DFT results

Calculations on the (001) surface of Ti8Nb (space group I4/mmm) (8.0 Å film) with vdW-DF2 yield a density of states within about 0.2 eV of the Fermi level of 1.939 states/eV per atom.
With r²SCAN+rVV10, we obtain for TiTa2Mo6 (space group P-31m, trigonal) a computed band gap of 0.00 eV.
With r2SCAN, we obtain for Pb substituting for Ti (14-fold site) in Ti (space group P6/mmm) (1 in 36) a lattice constant a of 4.588 Å, a lattice constant c of 2.821 Å, a mean distance from the doped site to its 14 nearest neighbours of 3.019 Å and a change in volume per atom of 0.753 %.
With HSE06, we obtain for LaLuO2Te (space group I4mm, tetragonal) a bulk modulus of 80 GPa.
Calculations on CrMoAs2(010) surface (space group Pmc21, orthorhombic) (18.7 Å thick) with HSE06 yield a density of states within about 0.2 eV of the Fermi level of 0.410 states/eV per atom.
With r²SCAN+rVV10, we obtain for a neutral Ta vacancy in TaWRu6 (space group P4/mmm, tetragonal) (calculated in a cell of 32 atoms) a density of states within about 0.4 eV of the Fermi level of 1.093 states/eV per atom.
With PBEsol, we obtain for ZnBi2O6 (space group P-31m, trigonal) a density of states within about 0.4 eV of the Fermi level of 0.411 states/eV per atom.
With vdW-DF-C09, we obtain for Zr4ZnIn(010) surface (space group C2/m, monoclinic) (7.8 Å thick) a computed band gap of 0.00 eV.
With GFN1-xTB (tight binding), we obtain for neutral Se on the W site (site 2 of 2) in NbW3S6Se2 (space group P-6m2, hexagonal) (calculated in a cell of 36 atoms) a density of states within about 0.4 eV of the Fermi level of 0.364 states/eV per atom.
Calculations on Br incorporated on the Te sublattice (8-fold site) in Ni6SbTe2 (space group I4mm, tetragonal) (1 out of 8) with HSE06 (remark: doubtful: it includes the strain energy of another functional's geometry) yield a substitution energy of 1.60 eV.
With HSE06, we obtain for As incorporated on the S sublattice in Ag2HgSnS2Se2 (space group C2, monoclinic) (1 out of 8) (remark: doubtful: it includes the strain energy of another functional's geometry) a substitution energy of 1.38 eV.
With HSE06, we obtain for KBiS2(11-20) surface (space group P-3m1, trigonal) (8.1 Å thick) a surface energy of 0.28 J/m².